r2SCAN+rVV10 gives a-As<sub>0.36</sub>Te<sub>0.64</sub> (remark: a learned potential made the glass) a mass density of 5.466 g/cc, an elastic modulus of 18.3 GPa, a ⟨CN⟩ of 2.45, an avg. bond length of 2.687 Å and an energy of formation from the elements of 0.121 eV per atom.
r2SCAN+rVV10 predicts that amorphous silicon aluminum oxynitride (Al/(Si+Al) = 0.13, N/(N+O) = 0.06) (remark: a learned potential made the glass) has a mass density of 2.411 g/cc, an elastic modulus of 82.2 GPa, a cation coordination number (mean) of 4.00, an avg. bond length of 1.645 Å and an energy of formation from the elements of -2.83 eV per atom.
r2SCAN+rVV10 predicts that a-Ga<sub>0.08</sub>In<sub>0.07</sub>As<sub>0.48</sub>Se<sub>0.37</sub> (remark: a learned potential made the glass) has a mass density of 4.864 g/cc, an elastic modulus of 28.4 GPa, a ⟨CN⟩ of 3.00, an avg. bond length of 2.510 Å and an energy of formation from the elements of -0.167 eV per atom.
r2SCAN+rVV10 predicts that amorphous hafnium aluminum zirconium oxynitride (Al/(Hf+Al+Zr) = 0.39, Zr/(Hf+Al+Zr) = 0.09, N/(N+O) = 0.41) (remark: a learned potential made the glass) has a mass density of 7.283 g/cc, an elastic modulus of 160 GPa, a cation coordination number (mean) of 5.25, an avg. bond length of 2.041 Å and an energy of formation from the elements of -2.66 eV per atom.
r2SCAN+rVV10 gives amorphous hafnium zirconium magnesium strontium oxynitride (Zr/(Hf+Zr+Mg+Sr) = 0.34, Mg/(Hf+Zr+Mg+Sr) = 0.12, Sr/(Hf+Zr+Mg+Sr) = 0.08, N/(N+O) = 0.06) (remark: a learned potential made the glass) a mass density of 7.180 g/cc, an elastic modulus of 135 GPa, a cation coordination number (mean) of 6.27, an avg. bond length of 2.161 Å and an energy of formation from the elements of -3.48 eV per atom.
r2SCAN+rVV10 gives a-Si<sub>0.27</sub>Ta<sub>0.27</sub>Zr<sub>0.24</sub>La<sub>0.22</sub>O<sub>2.02</sub> (remark: a learned potential made the glass) a mass density of 5.585 g/cc, an elastic modulus of 83.0 GPa, a cation coordination number (mean) of 5.76, an avg. bond length of 2.104 Å and an energy of formation from the elements of -3.32 eV per atom.
r2SCAN+rVV10 gives amorphous Sn39Zn35Hf26 oxide (remark: a learned potential made the glass) a mass density of 7.161 g/cc, an elastic modulus of 124 GPa, a cation coordination number (mean) of 5.47, an avg. bond length of 2.057 Å and an energy of formation from the elements of -2.28 eV per atom.
r2SCAN+rVV10 gives amorphous Si70La16Al14 oxynitride with 69% N (remark: a learned potential made the glass) a mass density of 3.712 g/cc, an elastic modulus of 160 GPa, a cation coordination number (mean) of 4.50, an avg. bond length of 1.966 Å and an energy of formation from the elements of -1.80 eV per atom.
r²SCAN gives Ni<sub>0.75</sub>Ta<sub>0.13</sub>B<sub>0.12</sub> amorphous alloy (remark: a learned potential made the glass) a mass density of 10.51 g/cc, an avg. bond length of 2.474 Å and an energy of formation from the elements of -0.131 eV per atom.
r2SCAN+rVV10 predicts that amorphous Si71Ge15Al14 oxide (remark: a learned potential made the glass) has a mass density of 2.510 g/cc, an elastic modulus of 61.1 GPa, a cation coordination number (mean) of 4.01, an avg. bond length of 1.657 Å and an energy of formation from the elements of -2.77 eV per atom.
r2SCAN+rVV10 predicts that a-Ge<sub>0.28</sub>As<sub>0.28</sub>Te<sub>0.23</sub>Se<sub>0.21</sub> (remark: a learned potential made the glass) has a mass density of 4.962 g/cc, an elastic modulus of 24.6 GPa, a ⟨CN⟩ of 2.83, an avg. bond length of 2.520 Å and an energy of formation from the elements of -0.00129 eV per atom.
r2SCAN+rVV10 gives amorphous Hf51Nb38Al11 oxide (remark: a learned potential made the glass) a mass density of 6.890 g/cc, an elastic modulus of 116 GPa, a cation coordination number (mean) of 6.00, an avg. bond length of 2.038 Å and an energy of formation from the elements of -3.31 eV per atom.
r2SCAN+rVV10 gives amorphous La35Al34Sr31 oxide (remark: a learned potential made the glass) a mass density of 4.864 g/cc, an elastic modulus of 79.1 GPa, a cation coordination number (mean) of 5.67, an avg. bond length of 2.336 Å and an energy of formation from the elements of -3.39 eV per atom.
r²SCAN predicts that Fe<sub>0.71</sub>Zr<sub>0.14</sub>Co<sub>0.09</sub>Si<sub>0.06</sub> amorphous alloy (remark: a learned potential made the glass) has a mass density of 7.404 g/cc, a ⟨CN⟩ of 12.6, an avg. bond length of 2.671 Å and an energy of formation from the elements of -0.00813 eV per atom.
r²SCAN predicts that Co<sub>0.72</sub>Si<sub>0.18</sub>B<sub>0.1</sub> amorphous alloy (remark: a learned potential made the glass) has a mass density of 7.776 g/cc, a ⟨CN⟩ of 12.2, an avg. bond length of 2.451 Å and an energy of formation from the elements of -0.0732 eV per atom.
r2SCAN+rVV10 gives a-Ge<sub>0.15</sub>Sb<sub>0.23</sub>Te<sub>0.22</sub>Se<sub>0.4</sub> (remark: a learned potential made the glass) a mass density of 5.113 g/cc, an elastic modulus of 19.3 GPa, a ⟨CN⟩ of 2.60, an avg. bond length of 2.615 Å and an energy of formation from the elements of -0.122 eV per atom.
r2SCAN+rVV10 predicts that a-In<sub>0.69</sub>Sn<sub>0.19</sub>Ga<sub>0.12</sub>O<sub>x</sub> (remark: a learned potential made the glass) has a mass density of 6.669 g/cc, an elastic modulus of 110 GPa, a cation coordination number (mean) of 5.58, an avg. bond length of 2.115 Å and an energy of formation from the elements of -1.80 eV per atom.
r2SCAN+rVV10 predicts that amorphous Si53Mg34Y13 oxide (remark: a learned potential made the glass) has a mass density of 3.062 g/cc, an elastic modulus of 89.8 GPa, a cation coordination number (mean) of 4.63, an avg. bond length of 1.899 Å and an energy of formation from the elements of -3.11 eV per atom.
r2SCAN+rVV10 gives amorphous In67Ga25Si8 oxide (remark: a learned potential made the glass) a mass density of 6.130 g/cc, an elastic modulus of 107 GPa, a cation coordination number (mean) of 5.24, an avg. bond length of 2.064 Å and an energy of formation from the elements of -1.94 eV per atom.
r2SCAN+rVV10 predicts that amorphous Ta59Y41 oxide (remark: a learned potential made the glass) has a mass density of 7.085 g/cc, an elastic modulus of 97.5 GPa, a cation coordination number (mean) of 6.30, an avg. bond length of 2.135 Å and an energy of formation from the elements of -3.38 eV per atom.
r2SCAN+rVV10 predicts that a-Ge<sub>0.25</sub>Sb<sub>0.05</sub>Te<sub>0.53</sub>S<sub>0.17</sub> (remark: a learned potential made the glass) has a mass density of 4.940 g/cc, an elastic modulus of 20.8 GPa, a ⟨CN⟩ of 2.60, an avg. bond length of 2.589 Å and an energy of formation from the elements of -0.0278 eV per atom.
a learned potential gives a-Ge<sub>0.1</sub>Si<sub>0.07</sub>Sb<sub>0.1</sub>S<sub>0.73</sub> a mass density of 2.559 g/cc and an atomic density of 34.40 atoms/nm³.
a learned potential gives amorphous silicon aluminum strontium oxynitride (Al/(Si+Al+Sr) = 0.28, Sr/(Si+Al+Sr) = 0.14, N/(N+O) = 0.13) a mass density of 2.841 g/cc, an atomic density of 72.72 atoms/nm³ and a mean coordination number (CN) of cations of 4.479.
r2SCAN+rVV10 predicts that a-In<sub>0.16</sub>Ge<sub>0.5</sub>Te<sub>0.13</sub>S<sub>0.21</sub> (remark: a learned potential made the glass) has a mass density of 5.101 g/cc, an elastic modulus of 51.4 GPa, a ⟨CN⟩ of 3.51, an avg. bond length of 2.572 Å and an energy of formation from the elements of -0.0990 eV per atom.
r2SCAN+rVV10 gives amorphous lanthanum zirconium aluminum oxynitride (Zr/(La+Zr+Al) = 0.35, Al/(La+Zr+Al) = 0.21, N/(N+O) = 0.5) (remark: a learned potential made the glass) a mass density of 5.455 g/cc, an elastic modulus of 95.7 GPa, a cation coordination number (mean) of 5.42, an avg. bond length of 2.291 Å and an energy of formation from the elements of -2.53 eV per atom.
r2SCAN+rVV10 gives a-Ga<sub>0.89</sub>Sn<sub>0.11</sub>O<sub>1.55</sub> (remark: a learned potential made the glass) a mass density of 5.476 g/cc, an elastic modulus of 120 GPa, a cation coordination number (mean) of 4.79, an avg. bond length of 1.916 Å and an energy of formation from the elements of -1.98 eV per atom.
r2SCAN+rVV10 predicts that a-La<sub>0.46</sub>Hf<sub>0.21</sub>Y<sub>0.18</sub>Si<sub>0.15</sub>O<sub>1.68</sub> (remark: a learned potential made the glass) has a mass density of 6.199 g/cc, an elastic modulus of 94.5 GPa, a cation coordination number (mean) of 6.22, an avg. bond length of 2.293 Å and an energy of formation from the elements of -3.67 eV per atom.
r2SCAN+rVV10 predicts that a-As<sub>0.46</sub>Se<sub>0.54</sub> (remark: a learned potential made the glass) has a mass density of 4.427 g/cc, an elastic modulus of 16.7 GPa, a ⟨CN⟩ of 2.46, an avg. bond length of 2.435 Å and an energy of formation from the elements of -0.0272 eV per atom.
r2SCAN+rVV10 gives amorphous Ta54Si46 oxide (remark: a learned potential made the glass) a mass density of 5.144 g/cc, an elastic modulus of 75.1 GPa, a cation coordination number (mean) of 4.79, an avg. bond length of 1.817 Å and an energy of formation from the elements of -2.99 eV per atom.
r2SCAN+rVV10 predicts that amorphous silicon aluminum strontium oxynitride (Al/(Si+Al+Sr) = 0.33, Sr/(Si+Al+Sr) = 0.09, N/(N+O) = 0.5) (remark: a learned potential made the glass) has a mass density of 3.082 g/cc, an elastic modulus of 149 GPa, a cation coordination number (mean) of 4.37, an avg. bond length of 1.894 Å and an energy of formation from the elements of -2.08 eV per atom.
r2SCAN+rVV10 predicts that a-Al<sub>0.66</sub>Hf<sub>0.21</sub>Si<sub>0.13</sub>O<sub>1.67</sub> (remark: a learned potential made the glass) has a mass density of 4.556 g/cc, an elastic modulus of 132 GPa, a cation coordination number (mean) of 4.84, an avg. bond length of 1.869 Å and an energy of formation from the elements of -3.28 eV per atom.
r2SCAN+rVV10 predicts that a-Sn<sub>0.42</sub>In<sub>0.32</sub>Ge<sub>0.26</sub>O<sub>1.84</sub> (remark: a learned potential made the glass) has a mass density of 6.194 g/cc, an elastic modulus of 110 GPa, a cation coordination number (mean) of 5.47, an avg. bond length of 2.039 Å and an energy of formation from the elements of -1.76 eV per atom.